{"compound": "SrCd2As2", "space_group": "P-3m1, No. 164", "method": "r2SCAN+rVV10", "heat of formation [eV/atom]": -0.8}
{"compound": "La3YSi4O13", "space_group": "P-1, No. 2", "method": "DFT-r2SCAN", "volume per atom [Å3/atom]": 13}